First-principles data

Mo(110) (clean surface), ordered monolayer of the carboxylic acid C11H5F17O2 (R-COOH → RCOO* + ½ H2, R = 1H,1H,2H,2H-perfluorodecyl), packing density 3.58 molecules/nm², 1 per supercell
functional: rev-vdW-DF2
remark: this kind of calculation missed its lab check; a carboxylate has bent over, and binds through its carbon too
monolayer thickness (from the uncoated surface's top atom to the molecules', not counting H): 14.8 Å

unmodified WO3(001) in the monoclinic phase, ordered monolayer of the sulfonic acid C6H6O3S (R-SO3H → RSO3* + H*, R = phenyl, H* on a surface anion), packing density 3.69 molecules/nm², 2 per supercell
functional: rev-vdW-DF2
remark: this kind of calculation missed its lab check; protons moved, so the layer isn't quite the equation's product
monolayer thickness (from the uncoated surface's top atom to the molecules', not counting H): 4.9 Å